DFT results

1. RuAlO4 in P-421m, No. 113: r²SCAN atomic volume 9.8 A^3/atom
2. Sr3Nb2CS4 in P63/mmc: r²SCAN atomic volume 20.6 A^3/atom
3. Ba3Y2P4 in Pnnm: r²SCAN atomic volume 33.0 A^3/atom
4. Ge2WO7 in Immm, No. 71: r²SCAN+rVV10 atomic volume 12.2 A^3/atom